First-principles data

PBEsol gives a neutral Ru-on-Rh antisite defect (Ru_Rh) (next to 2 Pt, 4 Rh and 6 Ru) in monoclinic Pt1 Rh4 Ru5 in Pm (40-atom cell) a density of states within about 0.4 eV of the Fermi level of 1.128 states/eV per atom.

HSE06 predicts that H8CdCuO4Cl4 in P-1 (remark: doubtful) has a computed widest gap near the Fermi level of 3.327 eV.

PBEsol gives a (100)-oriented slab of F1 Nb1 O3 Rb2 (about 10 Å thick, with Cs for the outermost Rb) a mean distance to the nearest neighbour of 2.199 Å, a height between the outermost atoms of 8.781 Å and a distance from a replaced site to the nearest atom of the rest of the film of 2.837 Å.

vdW-DF-C09 gives Cl substituting for Ge in pyrite-type GeN2 in Pa-3 (1 in 8) (remark: doubtful: the moment doesn't fit the electron count, so bands are partly filled on this k-mesh) a computed widest gap near the Fermi level of 0.535 eV and a computed gap between filled and empty levels of 0.000 eV.

r²SCAN gives Ge at the As position (Ge_As) (site 1 of 2) in orthorhombic ordered LaAs₀.₈Sb₀.₂ in Immm (1 in 12) a density of states within about 0.4 eV of the Fermi level of 0.330 states/eV per atom.

HSE06 predicts that the (11-20) surface of Pb4CdSTe4 in R-3m (6.6 Å film) has an electron affinity of 4.16 eV.

r²SCAN gives orthorhombic Co1 Ir3 Si2 in Pmc2₁ a density of states within about 0.4 eV of the Fermi level of 0.507 states/eV per atom, a spin polarisation near the Fermi level of 0.75 % and a largest spin moment on one atom of 1.347 μB.

BEEF-vdW predicts that a neutral Ag vacancy (next to 8 Ag and 4 Cu) in Ag4Cu in I4/mmm (25-atom cell) has a density of states within about 0.4 eV of the Fermi level of 0.281 states/eV per atom.

r²SCAN predicts that the (0001) surface of NiGeO3 in R-3 (18.2 Å film) has a surface energy of 1.00 J/m2.

PBEsol gives Cd at the Cu position (Cd_Cu) in tetragonal Cu2 Rb2 S4 Ti1 in P4₂/mcm (1 in 8) a substitution energy of 1.28 eV.

PBEsol predicts that a trigonal C1 Mn6 N2(112̄0) slab in P3̄1m (7.1 Å film) has a net magnetic moment of 1.43 μB/atom.

r²SCAN gives La at the Nb position (La_Nb) in ilmenite-type lithium niobate in R3̄ (1 in 8) a computed widest gap near the Fermi level of 3.993 eV and a computed gap between filled and empty levels of 3.993 eV. When undoped LiNbO3 (R3c) is measured, the band gap is 4.0 eV (approximate value).

rVV10 predicts that orthorhombic La1 S1 Te2 in Cmcm has a bulk modulus of 45 GPa.

PBEsol gives a monoclinic S2 Sc6 Se1 Te3(010) slab in C2/m (5.8 Å film) a surface energy of 1.02 J/m2.

N12 predicts that the neutral O interstitial (Oᵢ) in monoclinic Fe8 Mg1 Ta3 in Cm (36-atom cell) has a density of states within about 0.4 eV of the Fermi level of 1.073 states/eV per atom, a spin polarisation near the Fermi level of -11.58 %, a net spin moment of the cell of 34.22 μB and a largest spin moment on one atom of 1.763 μB.

r²SCAN+D4 predicts that a monoclinic Al2 As3 In1(010) slab in Cc (18.5 Å film) has a computed band gap of 1.40 eV.

BLYP predicts that a tetragonal Ag1 Bi1 F4(100) slab in I4₁md (11.5 Å film) has an ionization energy of 5.64 eV.

HSE06 gives As at the Te position (As_Te) (site 3 of 5) in a sheet of Ga4 In2 Se1 Te5 (1 in 15) a computed widest gap near the Fermi level of 1.576 eV and a largest spin moment on one atom of 0.171 μB.

SG4 predicts that the (10-11) surface of Sn4SbP2 in R-3m (10.5 Å film) has a density of states within about 0.2 eV of the Fermi level of 0.444 states/eV per atom.

SOGGA predicts that triclinic Cs1 S1 Se2 V1 in P1̄ has a net magnetic moment of 0.18 μB/atom.

optB88-vdW gives rhombohedral Sb2 Se2 Te1 in R3m a computed widest gap near the Fermi level of 0.365 eV and a computed gap between filled and empty levels of 0.365 eV.

r²SCAN predicts that orthorhombic As1 In3 N1 Sb1 in Imm2 has a density of states within about 0.4 eV of the Fermi level of 0.170 states/eV per atom.

DD-r²SCANH gives Al at the Ga position (Al_Ga) in orthorhombic Ga2 Ge1 O4 in Ama2 (1 in 12) a computed widest gap near the Fermi level of 5.964 eV and a computed gap between filled and empty levels of 5.964 eV.

r²SCAN predicts that a rhombohedral C3 N1 Ti2 V2(112̄0) slab in R3̄m (7.4 Å film) has a density of states within about 0.2 eV of the Fermi level of 0.435 states/eV per atom.

r²SCAN+D4 predicts that a neutral vacant K site (Va_K) in monoclinic Au1 K1 Rb1 Sb1 in P2₁/m (32-atom cell) has a net spin moment of the cell of 1 μB.

r²SCAN predicts that a neutral vacant As site (Va_As) (site 7 of 8) in monoclinic Al1 As8 Ga3 In4 in Pm (32-atom cell) has a mean outward shift of the defect site's first shell of neighbours of -0.232 Å and a largest shift of a host atom of 0.579 Å.

MS0 gives Ba2Pt2Al in R-3m (remark: doubtful: it includes the strain energy of another functional's geometry) a formation energy of -0.82 eV/atom.

HSE06 predicts that a rhombohedral ordered Ba₀.₅Sr₀.₂₅Ca₀.₂₅(112̄0) slab in R3m (4.2 Å film) has a work function of 2.45 eV.

PBEsol predicts that Sn at the Al position (Sn_Al) in rhombohedral Al1 As4 Ga1 In2 in R3m (1 in 4) (remark: doubtful) has a substitution energy of 1.06 eV.

LDA predicts that the (110) surface of ZrCu2Zn in Fm-3m (10.8 Å film) has a density of states within about 0.2 eV of the Fermi level of 0.489 states/eV per atom.

PBEsol predicts that a neutral Al-on-Ir antisite (11-fold site) in Ir3Al4 in R-3m (28-atom cell) has a density of states within about 0.4 eV of the Fermi level of 0.287 states/eV per atom.

r²SCAN gives monoclinic K2 Li2 O4 Rh1 in C2/m a lattice constant a of 11.65 Å, a lattice constant b of 3.233 Å and a lattice constant c of 5.963 Å.